{"formula": "1T-hafnium(IV) telluride", "sg": "P3̄m1, trigonal", "case": "[11̄00]–[112̄0] shear strain: +2.25%", "xc": "DFT (LDA)", "density of states within about 0.2 eV of the Fermi level [states/eV per atom]": 0.282, "mean Fermi velocity [10⁵ m/s]": 4.282, "energy relative to the unstrained cell [meV/atom]": 1.593, "shear stress [GPa]": 0.822}
{"formula": "Ir₂NiCu₂Al₅", "sg": "Cm, monoclinic", "case": "under biaxial strain of +1.5% in the (010) plane", "xc": "DFT (r2SCAN)", "density of states within about 0.2 eV of the Fermi level [states/eV per atom]": 0.365, "energy relative to the unstrained cell [meV/atom]": 4.868, "mean in-plane stress, positive in tension [GPa]": 3.550}